Calculations on randomly placed Nb atoms on Sc sites in Al3Sc (Pm-3m) (2.9 per 100 lattice sites, or 12% of the Sc sites) with LDA on PBEsol geometries yield an electronic density of states at the Fermi energy, N(E<sub>F</sub>) of 0.33 states/(eV atom).
Calculations on a freestanding 2.94 nm thick membrane with (11-20) surface orientation, made of tantalum nitride (P-6m2, #187) (thickness of 20 atomic planes) with r²SCAN (remark: magnetic here, unlike the bulk, perhaps spuriously) yield an electronic density of states at the Fermi energy, N(E<sub>F</sub>) of 0.116 states/(eV atom).
With PBEsol, we obtain for randomly placed W atoms on Al sites in Al (Fm-3m) (2.9 per 100 lattice sites) an electronic density of states at the Fermi energy, N(E<sub>F</sub>) of 0.40 states/(eV atom).
Calculations on a free-standing 0.44 nm diameter [10-10] nanowire of Pd2Al3 (P-3m1) (7 atoms per repeat, as Al4Pd3) with RPBE on rescaled r2SCAN geometries (remark: partly reconstructed from the ideal cut; run without spin, though it may be magnetic) yield an electronic density of states at the Fermi energy, N(E<sub>F</sub>) of 0.621 states/(eV atom).
Calculations on chlorine atoms randomly occupying aluminum lattice sites in Al<sub>3</sub>Ru<sub>2</sub> (I4/mmm, #139) (Al-site fraction 10%, overall site fraction 6.0/100) with PBEsol yield an electronic density of states at the Fermi energy, N(E<sub>F</sub>) of 0.23 states/(eV atom).
Calculations on antimony atoms randomly occupying silicon lattice sites in nickel monosilicide (Pnma, #62) (Si-site fraction 6%, overall site fraction 3.1/100) with PBEsol yield an electronic density of states at the Fermi energy, N(E<sub>F</sub>) of 0.29 states/(eV atom).
Calculations on a free-standing 0.44 nm diameter [100] nanowire of HfN (Fm-3m) (6 atoms per repeat, as Hf3N3) with RPBE on rescaled r2SCAN geometries (remark: run without spin, though it may be magnetic) yield an electronic density of states at the Fermi energy, N(E<sub>F</sub>) of 0.773 states/(eV atom).
Calculations on an isolated [100] wire in vacuum, 0.97 nm in diameter, of palladium monosilicide (Pnma, #62) (28 atoms/cell, cell formula Pd<sub>14</sub>Si<sub>14</sub>) with PBEsol + non-self-consistent spin-orbit coupling on rescaled r2SCAN geometries (remark: partly reconstructed from the ideal cut) yield an electronic density of states at the Fermi energy, N(E<sub>F</sub>) of 0.194 states/(eV atom).